| crystal | case | theory | remark | log10 of the rate constant in s⁻¹ for reaction from the adsorbed state at 25 °C | log10 of the rate constant in s⁻¹ for reaction from the adsorbed state at 250 °C | log10 of the rate constant in s⁻¹ for reaction from the adsorbed state at 600 °C |
|---|---|---|---|---|---|---|
| CH3/Si(111) at 1 ML coverage (one CH3 on every topmost Si) | etch step (*Si)3Si(CH3) + H2O(g) + H2O(g) → (*Si)3Si(OH) + CH4(g) + H2O(g) (H2O replacing CH3, with a second H2O as the proton's relay), periodic slab with a lateral area of 1.15 nm² | transition-state theory on HSE06-D3(BJ)//r2SCAN+rVV10 with a ωB97M-V cluster correction | r2SCAN+rVV10 missed its lab check on barriers | -49.3 | -24.7 | -11.8 |
| α-cristobalite SiO2(101) with 4.9 Si-H per nm² | etch step (*O)3SiH + HF(g) + HF(g) → (*O)3SiF + HF(g) + H2(g) (HF replacing H, with a second HF as the proton's relay), 1.63 nm² cell | transition-state theory on rev-vdW-DF2//r2SCAN+rVV10 | r2SCAN+rVV10 missed its lab check on barriers | -9.9 | -0.7 | 4.1 |